DFT results

According to DFT-LDA, Cs3TlSn2Cl12 (P-4m2) (remark: doubtful: it includes the strain energy of another functional's geometry) has a formation energy referenced to the Fm-3m phases of Tl2SnCl6 and Cs2SnCl6 of 3.102 meV atom⁻¹.

According to DFT (PBEsol), CsTlSnCl6 (F-43m) has a formation energy referenced to the Fm-3m phases of Tl2SnCl6 and Cs2SnCl6 of 5.856 meV atom⁻¹.